DFT results

Ca3Ge3V2O12 garnet | r²SCAN | ΔHf -2.61 eV/atom
TcFe6Si (Cmmm) | r²SCAN | ΔHf -0.01 eV/atom
ZrTiN (Cmmm) | r²SCAN | ΔHf -1.39 eV/atom
Hf4GaGe (P4/mcc) | r²SCAN | ΔHf -0.60 eV/atom
YCo2Ge2 (I4/mmm) | GGA-PBEsol | ΔHf -0.68 eV/atom
KTa2Te4 (C2/m) | vdW-DF3-opt2 | ΔHf -0.51 eV/atom
Pd5CuBi2 (Pmma) | r²SCAN | ΔHf -0.18 eV/atom
Ba4Zr3O10 (I4/mmm) | r²SCAN+rVV10 | ΔHf -3.59 eV/atom
BaAu2Sn2 (P4/nmm) | r²SCAN+rVV10 | ΔHf -0.65 eV/atom
RbF·H2O (Pnma) | HSE | ΔHf -1.75 eV/atom
MgMnTe2 (I-42d) | r²SCAN | ΔHf -0.82 eV/atom
Ag2CdSiSe4 (I-42m) | r²SCANh | ΔHf -0.48 eV/atom